Computed values

Compound & System & Method & Remark & Energy with respect to the initial configuration at s = 0.4 Å [meV per 5-atom cell] & Energy with respect to the initial configuration at s = 0.81 Å [meV per 5-atom cell] & Energy with respect to the initial configuration at s = 1.22 Å [meV per 5-atom cell] & Energy with respect to the initial configuration at s = 1.62 Å [meV per 5-atom cell] & Energy with respect to the initial configuration at s = 2.03 Å [meV per 5-atom cell] & Energy with respect to the initial configuration at s = 2.44 Å [meV per 5-atom cell] \\
\hline
an α-In2Se3-type monolayer of In2SeTe2 (Se-In-Te-In-Te from the bottom) & the polar form is the one with its fourfold metal below, uniform polarization reversal at fixed lattice, starting with the fourfold metal below and sixfold above, s is the path length over all atoms & r2SCAN+rVV10 & not checked against measurements; rough, as the gap is nearly or fully closed & 4.3 & 12.5 & 18.9 & 17.6 & 8.5 & -0.50 \\